Calculations on the gas-phase dissociative ionization e⁻ + Hf(NMe2)(OH)3 → Hf(NMe2)(OH)2⁺ + OH + 2 e⁻ with CCSD(T)//ωB97X-D3(BJ) (remark: not checked against measurements) yield a reaction threshold energy from thermochemistry at 0 K of 11.61 eV.
Calculations on the zirconium-zirconium pair (ZrAl–ZrAl) in 2H-aluminum nitride (charge -2, atom: N with 2 Al at 1.78 Å and 2 Zr at 2.10 to 2.26 Å, 2.1 Å from the defect) with r2SCAN meta-GGA yield a net Bader charge on N in the ground state of -2.16 e and a N Bader charge variation ΔQ with respect to the perfect lattice of 0.24 e.